L12 Ag3In, uniaxial [111] strain of +1%, laterally clamped by HSE (remark: without LO-TO splitting) -> highest optical phonon frequency at Γ 141 cm-1
MgNi2Ga (space group P4/mmm, tetragonal), in the MgPd2Ga lattice by SOGGA (remark: without LO-TO splitting) -> highest optical phonon frequency at Γ 278 cm-1
MoBr6 (space group P-31m, trigonal), external pressure of 3 GPa by PET-MAD-S 1.6+D3(BJ) (machine-learned potential) (remark: without LO-TO splitting) -> highest optical phonon frequency at Γ 252 cm-1
MgAuIn (space group F-43m, cubic) by HISS (remark: without LO-TO splitting) -> highest optical phonon frequency at Γ 206 cm-1
Ni2Co3 (space group I4/mmm, tetragonal) by EAM (force field) (remark: without LO-TO splitting) -> highest optical phonon frequency at Γ 280 cm-1
YTiSe (space group P4/nmm, tetragonal) by HSE (remark: without LO-TO splitting) -> highest optical phonon frequency at Γ 269 cm-1
FeAlF5 (space group Immm) by GGA-PBEsol (remark: without LO-TO splitting) -> highest optical phonon frequency at Γ 692 cm-1
Sr3Ca3Pt3Ag2Au (space group C2), -1.2% biaxial strain in the (100) plane by PET-OMat-S (machine-learned potential) (remark: without LO-TO splitting) -> highest optical phonon frequency at Γ 184 cm-1
2H-niobium(IV) selenide (space group P63/mmc, hexagonal) by DFT-LDA (remark: without LO-TO splitting) -> highest optical phonon frequency at Γ 304 cm-1
BeAg2SnSe4 (space group I-42m, tetragonal) by GGA-PBEsol (remark: without LO-TO splitting) -> highest optical phonon frequency at Γ 501 cm-1
HfSi4C5 (space group Cm) by PET-OMat-S (machine-learned potential) (remark: without LO-TO splitting) -> highest optical phonon frequency at Γ 949 cm-1
MgPd2Cu (space group Fm-3m, cubic) by PET-OMat-S (machine-learned potential) (remark: without LO-TO splitting) -> highest optical phonon frequency at Γ 278 cm-1
LiSrTlCl6 (space group P312) by GGA-PBEsol (remark: without LO-TO splitting) -> highest optical phonon frequency at Γ 229 cm-1
VRhGe (space group F-43m, cubic) by r²SCAN (remark: without LO-TO splitting) -> highest optical phonon frequency at Γ 259 cm-1
Ti3S2Te4 (space group P3m1), at 2 GPa by r2SCAN+rVV10 (remark: without LO-TO splitting) -> highest optical phonon frequency at Γ 344 cm-1
TaW2Mo2 (space group I4/mmm, tetragonal) by EAM (force field) (remark: without LO-TO splitting) -> highest optical phonon frequency at Γ 216 cm-1